DFT results

| compound | symmetry | system | theory | remark | result | lab value |
|---|---|---|---|---|---|---|
| monoclinic InGa₂AlS₆ | C2/c, #15 | (001) surface plane, 12.4 Å film | GGA-PBEsol | - | calculated smallest valence-to-conduction band gap at the same k-point 1.518 eV | - |
| orthorhombic PdAg₅ | Cmmm, #65 | - | r²SCAN+SOC | - | density of electronic states g(E) within roughly 0.2 eV on either side of the Fermi level 0.251 states/eV per atom | - |
| GaSH | P1 | As substituting for S (site 1 of 2), 1 in 8 | r²SCAN+rVV10 | doubtful: the cell isn't fully relaxed | substitutional energy 2.32 eV | - |
| BeHgZn2S4 | R3m | (11-20) surface, 5.6 Å film | GGA-PBEsol | - | conduction band minimum below the vacuum level 3.98 eV | - |
| hexagonal MgO | P6₃mc, #186 | (10-10) surface plane, 11.3 Å film | HSE | - | mean distance to the closest neighbouring atom 1.917 Å; distance between the top and bottom atomic planes of the slab 10.18 Å; minimum nearest-neighbour distance 1.830 Å | - |
| tetragonal BaMgRu₂O₈ | I-4, #82 | - | r²SCAN | - | atomic volume 13.6 Å^3/atom | - |
| La3FeGa3Ge2 | P-62m | (10-10) surface, 18.5 Å film | r²SCAN | - | work function Φ 2.82 eV | - |
| La₃RuSn | - | thin (010)-oriented layer, about 7 Å thick (on the ordered crystal's own axes), with Ce for the outermost La | GGA-PBEsol | - | magnetic moment 0.12 μB/atom | - |
| hexagonal Ti₂PtCuAl₂ | P-6m2, #187 | - | HSEsol | - | density of electronic states g(E) within roughly 0.4 eV on either side of the Fermi level 0.552 states/eV per atom | - |
| orthorhombic Ti₂TaSi₆ | C222, #21 | Hf-on-Ta substitution, 1 in 4 | HSE | - | density of electronic states g(E) within roughly 0.4 eV on either side of the Fermi level 0.262 states/eV per atom | - |
| tetragonal Ti₂NbSb | P4/mmm, #123 | - | HSE | doubtful: it includes the strain energy of another functional's geometry | formation energy per atom -0.42 eV/atom | - |
| monoclinic Y₂PtZn₅ | P2₁/m, #11 | - | r²SCAN | - | a-axis lattice constant 4.130 Å; lattice parameter b 8.897 Å; cell length c 8.272 Å | - |
| monoclinic Au₂Ag₈In | C2/m, #12 | - | SevenNet-0 (machine-learned potential) | - | formation energy per atom -0.04 eV/atom | - |
| rhombohedral Cu₄Al₃ | R-3, #148 | neutral H in an interstitial position, 28-atom cell, Al-rich | GGA-PBEsol | - | ΔEf 1.06 eV | - |
| monoclinic Ta₂VO₆ | C2/m, #12 | neutral missing vanadium atom, 36-atom cell | r²SCAN+D3(BJ) | doubtful | calculated width of the largest electronic gap close to EF 2.246 eV | - |
| rhombohedral MgGa₂SnO₆ | R3, #146 | - | HSE | - | calculated width of the largest electronic gap close to EF 4.256 eV; calculated gap between the highest occupied and lowest unoccupied levels 4.256 eV | - |
| GaAlSeS | P3m1 | sheet, 4 layers | N12-SX | - | calculated smallest valence-to-conduction band gap at the same k-point 1.926 eV | - |
| orthorhombic CrFeIr₂ | Pmm2, #25 | neutral missing Cr atom, 32-atom cell | GGA-PBEsol | doubtful | spin polarization around the Fermi energy 3.46 %; net magnetic moment of the simulation cell (spin only) 0.713 μB; max. atomic spin moment ms 1.786 μB | - |
| Ni3Cu3Al2 | P3m1 | - | r²SCAN | - | density of electronic states g(E) within roughly 0.4 eV on either side of the Fermi level 0.632 states/eV per atom; spin polarization around the Fermi energy -43.86 %; max. atomic spin moment ms 0.799 μB | - |
| cubic Nb₄InTe₄Se₄ | F-43m, #216 | neutral antisite Nb on the Se sublattice, 52-atom cell, from the pure elements | r²SCAN+SOC | doubtful: it includes the strain energy of another functional's geometry | ΔEf 3.68 eV | - |
| α-cristobalite SiO₂ | P4₁2₁2, #92 | - | r²SCAN | - | a-axis lattice constant 4.990 Å; cell length c 6.932 Å | a = 4.978, c = 6.948 Å (α-cristobalite) |
| Co3Ni4Al7 | Pm | neutral Co vacancy (site 2 of 3), 28-atom cell, from the pure elements | r²SCAN | - | ΔEf 0.92 eV | - |
| rhombohedral Hf₂GaC | R-3m, #166 | - | PET-MAD-S 1.6 (machine-learned potential) | - | shear modulus (VRH average) 95.16 GPa; E_Hill 231.7 GPa; elastic stiffness coefficient c11 297.2 GPa; elastic stiffness coefficient c12 65.47 GPa; elastic stiffness coefficient c13 48.43 GPa; elastic stiffness coefficient c33 311.9 GPa | - |
| Sr2AlNbO6 | Fm-3m | Ni substituting for Nb, 1 in 4 | r²SCAN+rVV10 | doubtful | net magnetic moment of the simulation cell (spin only) 0.000 μB; max. atomic spin moment ms 0.000 μB | - |
| Si8C2Sn3Ge3 | C2 | - | r²SCAN | - | mean interatomic distance between germanium and its 4 nearest neighbouring atoms 2.403 Å; mean interatomic distance between tin and its 4 nearest neighbouring atoms 2.545 Å | - |
| orthorhombic W₂S₃Se | Imm2, #44 | neutral antisite Se on the W sublattice (next to 4 S and 2 Se), 24-atom cell, from the pure elements | r²SCAN+D3(BJ) | - | ΔEf 6.30 eV | - |
| tetragonal Mn₃B₂ | P4/mbm, #127 | (101) surface plane, 3.8 Å film | HSE | - | calculated energy gap 0.00 eV | - |
| AuAg5 | P-62m | (10-10) surface, 12.9 Å film | r²SCAN | - | surface energy per unit area 1.03 J/m^2 | - |
| trigonal Ti₂CoNi₂Si₄ | P3m1, #156 | (11-20) surface plane, 7.7 Å film | r²SCAN | - | surface energy per unit area 2.16 J/m^2 | - |
| HfTiTe4 | P2/m | - | SG4 | - | density of electronic states g(E) within roughly 0.4 eV on either side of the Fermi level 0.458 states/eV per atom | - |
| MgCd3Zn2O6 | Cm | Ga substituting for Cd (site 1 of 3), 1 in 6 | r²SCAN+rVV10 | - | calculated width of the largest electronic gap close to EF 0.629 eV; calculated gap between the highest occupied and lowest unoccupied levels 0.000 eV | - |
| L12 PdCu3 | Pm-3m | Ge substituting for Cu, 1 in 24 | MACE-MPA-0 (machine-learned potential) | - | substitutional energy -0.49 eV | - |